Computed values

## MgAl$_2$Si$_2$ (P$\bar{3}$m1)
r²SCAN results
volume: 19 Å³/atom

## BeCdPb2As4 (I-42m), (100) surface
r2SCAN+rVV10 results
surface energy: 0.7 J/m2